Relaxed structures from a DFT study of S on O's site near the interface of amorphous HfO2 on monolayer WS2

They can include metastable forms and reference structures, such as a clean host or a free molecule. Learned potentials proposed many of the starting structures, and made any amorphous part.

A periodic cell (H8Hf46O95S33W16, charge +1, net moment 1 μB), relaxed in r2SCAN+rVV10:
198
Lattice="12.6808 0 0 0 10.9819 0 0 0 19.6542" pbc="T T T"
S 1.37 1.592 1.416
S 4.518 1.603 1.419
S 7.69 1.6 1.395
S 10.877 1.606 1.417
S 2.942 4.342 1.434
S 6.11 4.33 1.433
S 9.29 4.312 1.443
S 12.455 4.322 1.414
S 10.865 7.049 1.387
S 1.357 7.084 1.39
S 4.525 7.106 1.441
S 7.688 7.062 1.415
S 2.964 9.847 1.408
S 6.112 9.835 1.429
S 9.29 9.843 1.385
S 12.476 9.832 1.36
W 9.277 0.678 2.949
W 1.367 8.915 2.946
W 10.891 8.901 2.918
W 2.943 0.683 2.992
W 6.121 0.678 2.969
W 12.454 0.658 2.955
W 1.356 3.423 2.99
W 4.527 3.427 2.996
W 7.695 3.416 2.988
W 10.876 3.419 3.004
W 2.939 6.185 2.972
W 6.109 6.167 2.993
W 9.279 6.158 2.975
W 12.46 6.161 2.963
W 4.532 8.926 2.994
W 7.7 8.905 2.958
S 1.323 1.58 4.527
S 4.552 1.587 4.535
S 7.701 1.581 4.54
S 10.847 1.553 4.532
S 2.938 4.377 4.535
S 1.357 7.095 4.528
S 7.702 7.09 4.54
S 10.868 7.09 4.504
S 2.933 9.828 4.548
S 6.133 9.831 4.548
S 9.31 9.802 4.468
S 12.464 9.8 4.49
S 6.114 4.34 4.56
S 9.28 4.337 4.559
S 12.459 4.349 4.557
S 4.523 7.091 4.556
H 8.728 9.86 6.737
S 2.921 2.341 6.78
H 11.451 7.347 6.801
H 8.827 3.332 7.125
O 11.755 10.559 7.203
O 11.754 2.457 7.302
O 8.961 10.568 7.345
Hf 10.478 1.02 7.418
H 6.176 5.38 7.43
O 12.208 7.449 7.395
O 6.662 6.217 7.546
O 1.31 4.447 7.822
O 3.318 6.433 7.752
O 8.77 2.727 7.885
O 5.284 3.851 7.894
O 4.218 9.757 7.947
O 1.84 9.814 8.037
O 5.125 1.037 8.311
Hf 3.427 4.463 8.364
Hf 12.583 9.291 8.418
Hf 3.042 0.489 8.479
O 11.254 4.774 8.567
O 7.5 8.835 8.564
Hf 6.558 2.548 8.672
Hf 0.2 5.905 8.699
Hf 3.203 8.126 8.694
Hf 0.188 2.973 8.814
Hf 5.936 10.111 8.9
O 1.227 7.62 9.206
O 7.455 0.573 9.292
O 1.047 1.236 9.277
Hf 7.171 6.864 9.287
O 10.373 0.64 9.361
O 9.155 6.32 9.424
O 10.68 8.746 9.439
Hf 9.052 9.921 9.439
O 7.464 4.403 9.601
O 5.232 7.932 9.566
Hf 9.59 4.298 9.691
O 3.121 3.017 9.766
O 0.77 4.38 10.207
O 3.58 5.485 10.247
O 3.104 0.147 10.426
O 11.371 2.981 10.443
O 0.325 9.805 10.356
O 6.006 2.481 10.558
O 12.2 6.562 10.586
O 3.038 8.271 10.826
O 5.71 10.515 10.82
O 8.442 8.44 10.9
O 8.686 2.654 10.953
Hf 10.207 7.255 10.997
O 6.459 6.158 11.146
Hf 1.141 0.534 11.229
Hf 10.326 1.459 11.301
Hf 4.561 6.879 11.338
Hf 0.81 8.087 11.287
O 8.895 10.854 11.33
Hf 7.105 0.973 11.426
O 10.27 5.183 11.397
Hf 2.91 3.935 11.532
Hf 6.816 4.112 11.612
Hf 12.247 4.702 11.844
Hf 3.986 10.096 11.948
O 12.018 0.694 12.241
O 1.723 2.261 12.178
O 1.507 5.366 12.205
O 11.57 8.298 12.187
O 4.888 4.199 12.343
O 5.224 8.534 12.512
O 1.946 10.142 12.489
Hf 8.242 9.208 12.811
O 6.893 2.351 13.024
O 9.283 7.303 13.027
O 4.46 0.542 13.142
O 8.191 4.616 13.063
O 1.462 7.826 13.123
O 3.747 6.51 13.208
O 7.086 10.787 13.162
O 9.792 1.647 13.275
O 12.257 3.497 13.467
O 9.9 9.782 13.606
O 12.101 6.085 13.663
O 2.825 3.921 13.781
Hf 1.835 6.038 14.11
Hf 11.028 7.905 14.134
Hf 11.144 0.326 14.19
Hf 1.326 2.539 14.228
O 6.02 5.906 14.239
Hf 8.538 2.951 14.315
Hf 8.05 6.217 14.44
Hf 5.037 7.704 14.374
O 7.199 8.254 14.429
Hf 5.894 0.816 14.476
Hf 4.661 4.399 14.52
Hf 1.574 9.402 14.461
O 12.22 9.557 14.606
O 1.721 0.487 14.721
O 3.541 9.04 14.859
O 4.815 2.432 15.192
Hf 11.544 4.723 15.241
O 9.979 6.108 15.205
O 12.438 1.687 15.416
O 0.934 4.516 15.378
O 7.525 1.715 15.55
O 10.176 3.201 15.506
O 7.787 4.455 15.537
O 3.451 5.774 15.545
O 1.331 7.497 15.46
O 5.711 10.226 15.681
O 10.164 0.493 15.866
O 9.919 8.649 15.928
O 2.261 2.535 16.177
O 5.241 7.75 16.4
O 11.977 6.495 16.471
O 7.838 6.864 16.511
Hf 7.084 8.828 16.636
O 5.285 4.436 16.659
O 1.634 9.618 16.706
Hf 1.275 0.664 16.781
Hf 3.893 9.447 16.885
Hf 11.214 2.03 17.102
Hf 4.238 2.39 17.151
O 11.816 4.03 17.216
Hf 10.159 7.053 17.165
O 8.073 10.468 17.191
O 3.346 0.469 17.345
Hf 0.813 7.677 17.335
Hf 1.222 3.93 17.356
Hf 7.197 5.009 17.364
Hf 10.243 10.128 17.419
O 12.057 0.067 17.47
Hf 7.75 1.497 17.53
Hf 3.804 5.93 17.514
O 1.623 5.866 17.915
O 3.065 7.857 17.851
O 5.812 1.498 17.957
O 11.585 8.411 17.997
O 0.535 2.159 18.071
O 3.25 3.937 18.097
O 9.733 1.203 18.248
O 7.843 3.378 18.166
O 5.648 9.391 18.166
O 9.156 5.602 18.264
O 8.914 8.447 18.284
O 5.682 6.059 18.539
H 5.837 10.267 18.538
H 9.533 4.813 18.672
H 5.846 6.87 19.035
H 8.751 8.238 19.21

A periodic cell (H8Hf46O95S33W16, charge +3, net moment 1 μB), relaxed in r2SCAN+rVV10:
198
Lattice="12.6808 0 0 0 10.9819 0 0 0 19.6542" pbc="T T T"
S 12.515 1.718 1.386
S 1.441 4.464 1.396
S 3.053 7.211 1.44
S 12.521 7.193 1.397
S 1.454 9.946 1.377
S 10.919 9.957 1.405
S 3.061 1.727 1.461
S 6.214 1.747 1.501
S 9.331 1.74 1.483
S 4.649 4.495 1.479
S 7.766 4.485 1.525
S 10.923 4.454 1.454
S 6.205 7.245 1.549
S 9.322 7.193 1.513
S 4.636 9.965 1.465
S 7.756 9.977 1.498
W 1.408 0.787 2.947
W 12.539 9.039 2.938
W 4.648 0.797 3.039
W 10.952 0.805 2.972
W 12.54 3.54 2.971
W 3.024 3.598 2.982
W 1.437 6.298 2.963
W 10.951 6.293 3.001
W 9.361 9.046 3.024
W 3.018 9.052 2.989
W 7.779 0.818 3.069
W 6.19 3.563 3.078
W 9.364 3.558 3.052
W 4.607 6.313 3.055
W 7.766 6.302 3.1
W 6.18 9.059 3.075
S 2.999 1.737 4.48
S 12.55 1.708 4.51
S 1.425 4.481 4.53
S 12.548 7.225 4.503
S 10.981 9.946 4.514
S 1.419 9.955 4.521
S 6.193 1.727 4.638
S 9.411 1.71 4.603
S 4.573 4.483 4.607
S 7.785 4.463 4.646
S 10.988 4.467 4.571
S 2.984 7.23 4.564
S 6.17 7.228 4.65
S 9.395 7.221 4.608
S 4.569 9.959 4.603
S 7.785 9.957 4.612
S 2.82 2.099 6.442
H 8.95 9.777 6.819
H 9.263 3.265 7.129
H 11.682 7.267 7.167
O 12.304 10.547 7.177
O 12.084 2.444 7.308
O 9.517 10.393 7.289
Hf 10.917 0.917 7.423
H 6.699 5.331 7.411
O 7.169 6.178 7.526
O 12.59 7.381 7.474
O 3.826 6.455 7.655
O 5.739 3.799 7.789
O 1.829 4.404 7.829
O 9.18 2.656 7.88
O 4.705 9.724 7.933
O 2.341 9.769 8.026
O 5.579 1 8.279
Hf 3.94 4.518 8.308
Hf 0.397 9.255 8.413
Hf 3.536 0.46 8.457
O 7.966 8.796 8.541
Hf 7.003 2.511 8.641
O 11.758 4.74 8.583
Hf 0.708 5.858 8.724
Hf 3.707 8.095 8.697
Hf 0.609 2.927 8.776
Hf 6.413 10.076 8.907
O 1.516 1.208 9.237
O 1.73 7.576 9.178
O 7.931 0.525 9.251
O 10.854 0.559 9.342
Hf 7.655 6.825 9.285
O 9.64 6.272 9.415
O 11.161 8.697 9.44
Hf 9.527 9.848 9.439
O 3.586 2.946 9.568
O 7.927 4.367 9.586
O 5.707 7.884 9.569
Hf 10.064 4.249 9.689
O 4.055 5.437 10.143
O 1.278 4.262 10.225
O 0.806 9.75 10.339
O 3.579 0.061 10.371
O 11.829 2.921 10.407
O 6.466 2.444 10.533
O 0.023 6.505 10.587
O 3.522 8.189 10.84
O 6.19 10.49 10.817
O 9.16 2.603 10.937
O 8.919 8.386 10.888
Hf 10.696 7.208 10.995
O 6.95 6.132 11.137
Hf 1.61 0.476 11.199
Hf 10.803 1.405 11.292
Hf 1.31 8.033 11.285
O 9.37 10.809 11.312
Hf 7.589 0.95 11.41
Hf 3.32 3.861 11.422
O 10.761 5.131 11.388
Hf 5.037 6.781 11.364
Hf 7.275 4.082 11.589
Hf 0.055 4.661 11.847
Hf 4.472 10.027 11.926
O 2.234 2.197 12.13
O 2.021 5.36 12.147
O 12.503 0.652 12.222
O 5.319 4.258 12.241
O 12.062 8.25 12.175
O 5.717 8.471 12.482
O 2.429 10.1 12.464
Hf 8.734 9.178 12.803
O 7.347 2.335 12.998
O 8.66 4.589 13.043
O 9.777 7.269 13.018
O 4.934 0.467 13.133
O 1.942 7.789 13.122
O 7.577 10.763 13.147
O 10.28 1.611 13.26
O 4.239 6.489 13.254
O 0.091 3.442 13.443
O 12.603 6.03 13.647
O 10.395 9.749 13.598
O 3.301 3.883 13.705
Hf 2.317 5.989 14.091
Hf 11.526 7.872 14.124
Hf 11.639 0.294 14.186
Hf 1.838 2.491 14.209
O 6.507 5.872 14.238
Hf 9.029 2.927 14.283
Hf 8.544 6.181 14.43
Hf 5.555 7.696 14.373
O 7.702 8.222 14.428
Hf 6.366 0.773 14.457
Hf 5.127 4.377 14.479
Hf 2.075 9.365 14.452
O 0.037 9.526 14.598
O 2.23 0.45 14.708
O 4.042 9.004 14.856
O 5.302 2.41 15.151
Hf 12.04 4.681 15.239
O 10.474 6.075 15.194
O 0.267 1.652 15.412
O 1.424 4.466 15.364
O 1.837 7.452 15.449
O 8.019 1.677 15.499
O 10.67 3.162 15.489
O 8.298 4.423 15.534
O 3.901 5.664 15.557
O 6.212 10.177 15.676
O 10.667 0.467 15.87
O 10.427 8.619 15.926
O 2.776 2.51 16.159
O 5.738 7.702 16.41
O 12.468 6.458 16.461
O 8.34 6.834 16.527
O 5.782 4.389 16.649
Hf 7.585 8.8 16.642
O 2.142 9.582 16.696
Hf 1.793 0.631 16.772
Hf 4.395 9.411 16.884
Hf 11.728 1.99 17.096
Hf 4.746 2.375 17.123
O 12.32 3.988 17.218
Hf 10.648 7.018 17.154
O 8.582 10.437 17.182
O 3.858 0.438 17.34
Hf 1.731 3.897 17.347
Hf 1.313 7.639 17.316
Hf 7.691 4.964 17.356
Hf 10.762 10.09 17.42
O 12.574 0.034 17.473
Hf 8.271 1.465 17.465
Hf 4.295 5.885 17.506
O 6.334 1.465 17.908
O 2.115 5.838 17.927
O 3.571 7.822 17.856
O 12.092 8.37 17.999
O 1.07 2.124 18.077
O 3.746 3.895 18.126
O 8.351 3.335 18.166
O 6.162 9.366 18.194
O 10.25 1.169 18.256
O 9.648 5.583 18.307
O 9.442 8.448 18.305
H 6.354 10.263 18.516
H 10.037 4.764 18.64
O 6.159 5.982 18.571
H 6.333 6.846 18.968
H 9.328 8.187 19.227

A periodic cell (H8Hf46O95S33W16, charge +3, net moment 1 μB), relaxed in r2SCAN+rVV10:
198
Lattice="12.6808 0 0 0 10.9819 0 0 0 19.6542" pbc="T T T"
S 1.534 1.666 1.442
S 7.842 1.671 1.446
S 11.029 1.672 1.435
S 12.616 4.402 1.435
S 11.021 7.133 1.419
S 1.526 7.155 1.44
S 3.128 9.902 1.446
S 9.445 9.911 1.428
S 12.633 9.9 1.399
S 4.696 1.679 1.457
S 3.12 4.43 1.472
S 6.273 4.41 1.476
S 9.441 4.387 1.466
S 7.838 7.144 1.457
S 4.688 7.177 1.495
S 6.271 9.912 1.482
W 12.606 0.733 2.98
W 3.119 0.751 3.005
W 6.274 0.757 3.029
W 9.439 0.752 2.983
W 1.525 3.509 3.002
W 4.688 3.499 3.033
W 7.856 3.493 3.022
W 11.035 3.491 3.015
W 6.271 6.242 3.039
W 9.435 6.232 2.998
W 12.614 6.236 2.99
W 3.103 6.257 3.029
W 1.524 8.989 2.989
W 4.69 8.995 3.041
W 7.861 8.983 3.007
W 11.05 8.98 2.96
S 1.511 1.66 4.511
S 11.02 7.153 4.521
S 9.476 9.886 4.519
S 12.621 9.888 4.53
S 11.018 1.642 4.551
S 4.685 1.667 4.585
S 7.87 1.661 4.577
S 3.099 4.428 4.581
S 6.278 4.409 4.595
S 9.45 4.411 4.579
S 12.618 4.415 4.57
S 1.504 7.166 4.564
S 4.689 7.162 4.605
S 7.87 7.159 4.577
S 3.091 9.908 4.577
S 6.291 9.904 4.596
H 11.372 8.033 6.719
H 8.653 9.876 6.797
S 2.109 2.246 6.878
H 8.748 3.434 7.142
O 11.497 10.549 7.216
H 6.172 5.411 7.254
O 12.153 7.863 7.258
O 6.793 6.141 7.413
O 8.556 10.604 7.427
Hf 10.271 1.039 7.489
O 11.529 2.469 7.474
O 3.237 6.478 7.528
O 5.101 3.91 7.844
O 8.625 2.798 7.867
O 1.906 9.803 7.898
O 5.12 1.113 8.024
O 4.35 9.675 8.027
O 1.139 4.703 8.14
Hf 3.146 0.423 8.311
Hf 3.315 4.657 8.259
O 11.018 4.894 8.435
Hf 12.499 6.152 8.406
Hf 12.67 9.603 8.532
Hf 6.181 10.341 8.542
O 2.605 2.586 8.596
Hf 3.175 8.093 8.632
Hf 6.46 2.68 8.669
O 7.439 8.729 8.699
Hf 0.267 2.843 8.795
O 1.143 7.66 9.069
O 7.378 0.812 9.318
O 0.604 0.881 9.261
Hf 7.039 6.736 9.254
O 10.257 0.565 9.397
O 5.033 7.359 9.449
O 9.052 6.302 9.52
O 10.706 8.699 9.513
Hf 9.065 9.795 9.54
O 7.322 4.431 9.589
Hf 9.51 4.303 9.678
O 3.513 5.067 10.199
O 3.048 0.208 10.264
O 11.239 3.024 10.34
O 12.227 6.31 10.424
O 5.817 2.513 10.541
O 0.436 9.664 10.54
O 5.699 10.336 10.477
O 0.98 3.454 10.654
O 3.013 8.142 10.743
O 8.608 2.742 10.96
O 8.497 8.411 10.994
Hf 10.168 7.161 11.06
O 6.43 6.117 11.244
Hf 0.822 7.818 11.218
Hf 1.11 0.515 11.25
Hf 10.185 1.495 11.274
Hf 4.504 6.68 11.336
O 8.738 10.873 11.312
Hf 6.807 0.889 11.421
O 10.272 5.119 11.436
Hf 6.77 4.072 11.647
Hf 4.002 10.047 11.716
Hf 2.756 3.839 11.757
Hf 12.239 4.518 11.768
O 1.478 5.434 12.065
O 11.985 0.761 12.183
O 11.634 8.073 12.155
O 2.056 2.003 12.42
O 4.821 4.234 12.395
O 5.131 8.447 12.395
O 2.139 10.228 12.519
O 4.851 0.563 12.672
Hf 8.284 9.225 12.847
O 6.868 2.352 13.005
O 8.149 4.622 13.085
O 9.314 7.281 13.084
O 1.496 7.84 13.069
O 7.145 10.778 13.226
O 9.769 1.646 13.263
O 3.715 6.457 13.294
O 12.35 3.436 13.431
O 10.004 9.756 13.52
O 12.172 6.03 13.726
O 2.7 4.014 13.796
Hf 1.737 6.04 14.115
Hf 11.082 7.869 14.138
Hf 11.15 0.337 14.155
Hf 1.359 2.455 14.323
Hf 8.516 2.948 14.292
O 5.994 5.917 14.322
Hf 5.033 7.741 14.329
Hf 5.873 0.838 14.439
O 7.182 8.252 14.413
Hf 1.609 9.405 14.414
Hf 8.045 6.213 14.458
O 12.258 9.569 14.542
Hf 4.603 4.464 14.561
O 1.781 0.447 14.81
O 3.538 9.02 14.889
O 4.698 2.406 15.122
O 9.983 6.081 15.221
Hf 11.537 4.692 15.274
O 12.445 1.632 15.425
O 0.9 4.478 15.447
O 1.287 7.504 15.44
O 7.465 1.712 15.511
O 10.175 3.159 15.48
O 7.802 4.446 15.559
O 3.339 5.709 15.625
O 5.67 10.251 15.645
O 10.159 0.466 15.838
O 9.96 8.631 15.901
O 2.241 2.511 16.236
O 5.228 7.762 16.377
O 11.97 6.452 16.504
O 7.833 6.875 16.523
Hf 7.045 8.83 16.609
O 5.261 4.385 16.665
O 1.629 9.575 16.746
Hf 1.267 0.61 16.845
Hf 3.868 9.412 16.906
Hf 11.196 1.993 17.1
Hf 4.218 2.368 17.145
Hf 10.149 7.038 17.164
O 8.056 10.459 17.151
O 11.769 3.99 17.255
Hf 0.798 7.651 17.341
O 3.331 0.444 17.401
Hf 1.182 3.909 17.409
Hf 7.183 4.998 17.367
Hf 10.227 10.104 17.393
O 12.033 0.035 17.49
Hf 7.731 1.487 17.491
Hf 3.757 5.878 17.558
O 5.804 1.473 17.945
O 3.059 7.814 17.882
O 1.587 5.84 17.988
O 11.59 8.385 18.008
O 0.503 2.125 18.11
O 3.229 3.888 18.149
O 9.705 1.184 18.238
O 7.815 3.361 18.173
O 5.639 9.396 18.171
O 9.138 5.595 18.282
O 8.933 8.462 18.288
O 5.66 6.053 18.548
H 5.821 10.29 18.505
H 9.531 4.781 18.62
H 5.82 6.925 18.934
H 8.783 8.245 19.214

A periodic cell (H8Hf46O95S33W16, charge +4), relaxed in r2SCAN+rVV10:
198
Lattice="12.6808 0 0 0 10.9819 0 0 0 19.6542" pbc="T T T"
S 1.446 1.608 1.424
S 4.613 1.623 1.442
S 7.758 1.619 1.439
S 10.94 1.618 1.429
S 12.531 4.349 1.424
S 1.443 7.096 1.435
S 7.757 7.093 1.446
S 10.937 7.082 1.412
S 3.044 9.842 1.433
S 12.547 9.841 1.39
S 9.362 9.86 1.425
S 9.353 4.337 1.458
S 3.034 4.373 1.46
S 6.186 4.358 1.464
S 4.604 7.116 1.485
S 6.186 9.856 1.477
W 3.032 0.696 2.985
W 6.189 0.701 3.018
W 9.352 0.7 2.977
W 12.518 0.677 2.964
W 1.442 3.448 2.985
W 4.598 3.442 3.02
W 7.767 3.444 3.011
W 10.951 3.442 3.001
W 3.019 6.199 3.021
W 6.19 6.186 3.026
W 9.351 6.18 2.989
W 12.525 6.179 2.981
W 1.442 8.93 2.978
W 4.602 8.935 3.029
W 7.776 8.93 2.998
W 10.966 8.927 2.953
S 1.43 1.603 4.489
S 10.937 1.592 4.536
S 10.937 7.099 4.516
S 9.39 9.834 4.51
S 12.537 9.835 4.514
S 4.589 1.612 4.566
S 7.782 1.611 4.565
S 3.01 4.359 4.565
S 6.192 4.357 4.581
S 9.366 4.359 4.566
S 12.534 4.357 4.556
S 1.419 7.108 4.551
S 4.608 7.104 4.591
S 7.786 7.106 4.566
S 6.205 9.848 4.582
S 3.007 9.852 4.562
H 11.356 8.023 6.748
H 8.654 9.881 6.8
S 2.055 2.229 6.879
H 8.779 3.448 7.153
O 11.496 10.547 7.199
H 6.213 5.419 7.276
O 12.161 7.856 7.252
O 11.542 2.458 7.406
O 6.843 6.145 7.422
O 8.555 10.619 7.416
Hf 10.269 1.039 7.501
O 3.265 6.512 7.519
O 8.654 2.801 7.868
O 5.136 3.944 7.858
O 1.924 9.837 7.896
O 5.158 1.136 8.01
O 4.377 9.703 8.004
O 1.19 4.736 8.132
Hf 3.182 0.447 8.303
Hf 3.359 4.709 8.287
Hf 12.552 6.178 8.433
O 2.666 2.621 8.483
O 11.165 4.795 8.524
Hf 0.003 9.619 8.514
Hf 6.212 10.358 8.542
Hf 3.211 8.127 8.626
Hf 6.492 2.698 8.677
O 7.469 8.741 8.698
Hf 0.19 2.934 8.798
O 1.174 7.691 9.067
O 7.406 0.825 9.325
O 0.604 0.972 9.259
Hf 7.09 6.743 9.265
O 10.282 0.566 9.402
O 5.072 7.379 9.435
O 9.124 6.299 9.498
O 10.736 8.707 9.508
Hf 9.089 9.795 9.546
O 7.365 4.446 9.605
Hf 9.55 4.297 9.72
O 3.549 5.102 10.22
O 3.066 0.252 10.252
O 11.262 3.007 10.372
O 12.268 6.352 10.445
O 5.845 2.528 10.545
O 0.451 9.715 10.511
O 5.707 10.356 10.47
O 1.015 3.498 10.639
O 3.046 8.188 10.729
O 8.644 2.753 10.971
O 8.524 8.404 10.991
Hf 10.209 7.174 11.068
Hf 1.118 0.571 11.229
O 6.455 6.135 11.247
Hf 0.845 7.884 11.223
Hf 10.207 1.483 11.297
Hf 4.537 6.732 11.331
O 8.757 10.869 11.316
Hf 6.823 0.897 11.427
O 10.312 5.134 11.451
Hf 6.792 4.085 11.661
Hf 4.011 10.082 11.717
Hf 2.792 3.862 11.774
Hf 12.283 4.543 11.793
O 1.512 5.442 12.087
O 12.008 0.769 12.199
O 11.659 8.115 12.162
O 2.073 2.031 12.419
O 4.855 4.221 12.416
O 5.147 8.481 12.4
O 2.14 10.252 12.5
O 4.874 0.59 12.672
Hf 8.311 9.233 12.85
O 6.902 2.359 13.011
O 8.177 4.634 13.091
O 9.347 7.294 13.09
O 1.531 7.859 13.066
O 7.161 10.781 13.225
O 9.79 1.648 13.278
O 3.748 6.471 13.282
O 12.376 3.447 13.444
O 10.023 9.771 13.539
O 12.196 6.043 13.715
O 2.734 4.026 13.814
Hf 1.775 6.061 14.12
Hf 11.178 0.347 14.172
Hf 11.111 7.884 14.15
Hf 1.389 2.471 14.331
Hf 8.544 2.961 14.301
O 6.022 5.931 14.326
Hf 5.057 7.754 14.331
Hf 5.901 0.853 14.442
O 7.207 8.265 14.415
Hf 1.638 9.429 14.41
Hf 8.072 6.226 14.463
Hf 4.637 4.473 14.57
O 12.286 9.584 14.556
O 1.814 0.468 14.815
O 3.567 9.045 14.886
O 4.73 2.419 15.137
O 10.007 6.092 15.227
Hf 11.566 4.708 15.271
O 12.475 1.645 15.44
O 1.323 7.528 15.436
O 7.491 1.724 15.519
O 10.205 3.173 15.486
O 0.93 4.5 15.451
O 7.827 4.458 15.568
O 3.378 5.737 15.624
O 5.702 10.271 15.655
O 10.185 0.483 15.856
O 9.987 8.647 15.914
O 2.268 2.529 16.248
O 5.255 7.78 16.38
O 11.999 6.487 16.483
O 7.859 6.889 16.529
Hf 7.074 8.849 16.607
O 5.289 4.402 16.677
O 1.657 9.595 16.749
Hf 1.293 0.628 16.853
Hf 3.894 9.433 16.906
Hf 11.223 2.014 17.109
Hf 4.245 2.384 17.155
Hf 10.176 7.047 17.168
O 8.084 10.474 17.175
O 11.796 4.017 17.258
Hf 0.827 7.673 17.336
O 3.357 0.462 17.414
Hf 1.21 3.931 17.411
Hf 7.207 5.016 17.372
Hf 10.255 10.117 17.404
O 12.059 0.052 17.51
Hf 7.756 1.504 17.499
Hf 3.788 5.901 17.558
O 3.089 7.836 17.89
O 5.83 1.487 17.964
O 1.614 5.862 17.988
O 11.619 8.391 18.024
O 0.527 2.149 18.121
O 7.833 3.379 18.191
O 3.258 3.912 18.158
O 5.667 9.416 18.175
O 9.731 1.208 18.254
O 9.169 5.606 18.295
O 8.961 8.467 18.296
H 5.849 10.32 18.485
H 9.563 4.777 18.592
O 5.691 6.089 18.558
H 5.851 6.986 18.878
H 8.809 8.234 19.217

A periodic cell (H8Hf46O95S33W16, charge +2), relaxed in r2SCAN+rVV10:
198
Lattice="12.6808 0 0 0 10.9819 0 0 0 19.6542" pbc="T T T"
S 11.085 1.688 1.446
S 12.671 4.418 1.447
S 11.076 7.148 1.428
S 0.009 9.921 1.411
S 9.498 9.926 1.435
S 1.59 1.687 1.461
S 4.748 1.698 1.473
S 7.892 1.685 1.457
S 3.175 4.45 1.487
S 6.326 4.426 1.49
S 9.498 4.401 1.476
S 1.581 7.176 1.451
S 4.74 7.2 1.51
S 7.888 7.162 1.469
S 3.182 9.925 1.46
S 6.323 9.933 1.493
W 12.66 0.75 3
W 3.176 0.769 3.027
W 6.327 0.776 3.047
W 9.493 0.767 2.995
W 1.579 3.533 3.023
W 7.913 3.507 3.037
W 11.09 3.507 3.032
W 9.488 6.248 3.009
W 3.157 6.276 3.046
W 12.672 6.253 3.003
W 1.579 9.009 3.005
W 7.915 9 3.022
W 11.104 8.997 2.972
W 4.745 3.519 3.053
W 6.324 6.26 3.056
W 4.745 9.017 3.059
S 1.564 1.682 4.533
S 11.071 7.169 4.532
S 9.53 9.902 4.535
S 12.675 9.902 4.55
S 4.743 1.687 4.61
S 7.927 1.677 4.596
S 11.067 1.656 4.57
S 6.334 4.426 4.614
S 9.504 4.429 4.596
S 12.67 4.437 4.591
S 3.155 4.453 4.606
S 1.557 7.187 4.585
S 4.742 7.182 4.625
S 7.925 7.177 4.595
S 3.144 9.926 4.6
S 6.344 9.922 4.617
H 11.403 8.029 6.679
H 8.633 9.888 6.784
S 2.1 2.228 6.852
H 8.727 3.433 7.132
H 6.151 5.42 7.238
O 11.495 10.552 7.233
O 12.146 7.867 7.271
O 6.767 6.148 7.421
O 8.542 10.602 7.431
Hf 10.266 1.04 7.461
O 11.518 2.472 7.504
O 3.227 6.463 7.542
O 5.086 3.899 7.842
O 8.613 2.814 7.873
O 1.896 9.793 7.91
O 5.104 1.11 8.027
O 4.338 9.666 8.04
O 1.116 4.688 8.135
Hf 3.292 4.63 8.242
Hf 3.133 0.421 8.31
O 10.976 4.918 8.411
Hf 12.482 6.141 8.392
Hf 12.662 9.594 8.539
Hf 6.17 10.341 8.528
O 2.583 2.569 8.631
Hf 3.162 8.08 8.637
Hf 6.447 2.679 8.664
O 7.421 8.729 8.697
Hf 0.281 2.819 8.796
O 1.133 7.641 9.073
O 7.361 0.812 9.315
O 0.587 0.857 9.273
Hf 7.018 6.741 9.254
O 10.225 0.578 9.382
O 9.028 6.303 9.518
O 5.017 7.354 9.464
O 10.688 8.705 9.52
Hf 9.049 9.803 9.531
O 7.302 4.431 9.588
Hf 9.49 4.305 9.659
O 3.493 5.056 10.186
O 3.034 0.191 10.264
O 11.22 3.033 10.338
O 12.203 6.298 10.411
O 5.8 2.511 10.538
O 5.69 10.332 10.472
O 0.428 9.639 10.551
O 0.955 3.462 10.653
O 2.997 8.123 10.752
O 8.587 2.741 10.954
O 8.477 8.413 10.99
Hf 10.146 7.162 11.051
O 6.423 6.116 11.249
Hf 0.812 7.787 11.216
Hf 1.1 0.489 11.257
Hf 10.169 1.498 11.259
Hf 4.49 6.654 11.341
O 8.721 10.873 11.306
Hf 6.791 0.887 11.414
O 10.247 5.12 11.429
Hf 6.757 4.07 11.641
Hf 2.729 3.837 11.741
Hf 3.996 10.031 11.708
Hf 12.21 4.518 11.76
O 1.458 5.443 12.056
O 11.619 8.055 12.15
O 11.968 0.756 12.172
O 2.037 1.998 12.409
O 4.799 4.255 12.377
O 5.123 8.436 12.392
O 2.139 10.218 12.525
O 4.838 0.551 12.668
Hf 8.264 9.221 12.842
O 6.845 2.353 13.001
O 8.134 4.618 13.08
O 9.294 7.277 13.078
O 1.474 7.836 13.073
O 7.135 10.781 13.224
O 9.753 1.646 13.252
O 3.695 6.46 13.302
O 12.333 3.434 13.422
O 9.988 9.751 13.506
O 12.155 6.025 13.728
O 2.679 4.012 13.782
Hf 11.131 0.334 14.144
Hf 1.716 6.036 14.115
Hf 11.062 7.864 14.131
Hf 1.339 2.452 14.313
Hf 8.497 2.944 14.286
O 5.975 5.916 14.314
Hf 5.021 7.745 14.328
Hf 5.855 0.831 14.436
O 7.167 8.248 14.411
Hf 1.59 9.398 14.416
Hf 8.028 6.209 14.454
O 12.239 9.565 14.531
Hf 4.581 4.467 14.556
O 1.759 0.443 14.8
O 3.516 9.009 14.891
O 4.676 2.403 15.106
O 9.966 6.078 15.216
Hf 11.517 4.687 15.276
O 12.424 1.63 15.412
O 0.881 4.471 15.442
O 1.258 7.496 15.441
O 7.446 1.707 15.505
O 10.156 3.155 15.472
O 7.782 4.442 15.55
O 3.314 5.697 15.624
O 5.649 10.237 15.631
O 10.141 0.459 15.824
O 9.943 8.623 15.889
O 2.221 2.506 16.224
O 5.209 7.754 16.375
O 11.949 6.436 16.517
O 7.816 6.866 16.516
O 5.242 4.379 16.648
Hf 7.026 8.818 16.618
O 1.608 9.57 16.74
Hf 1.25 0.606 16.837
Hf 3.849 9.406 16.907
Hf 11.177 1.984 17.095
Hf 4.199 2.366 17.133
O 8.037 10.453 17.125
O 11.752 3.979 17.249
Hf 10.128 7.036 17.163
Hf 0.776 7.645 17.345
O 3.313 0.439 17.384
Hf 1.164 3.9 17.407
Hf 7.169 4.989 17.364
Hf 10.208 10.1 17.386
O 12.015 0.028 17.471
Hf 7.713 1.477 17.487
Hf 3.736 5.871 17.559
O 5.784 1.471 17.924
O 3.035 7.807 17.871
O 1.568 5.832 17.98
O 11.565 8.387 17.993
O 0.486 2.114 18.096
O 3.208 3.881 18.135
O 9.689 1.169 18.223
O 7.808 3.351 18.152
O 5.618 9.392 18.165
O 9.112 5.593 18.272
O 8.905 8.464 18.277
O 5.638 6.017 18.537
H 5.798 10.274 18.529
H 9.501 4.805 18.67
H 5.795 6.823 19.046
H 8.757 8.257 19.207
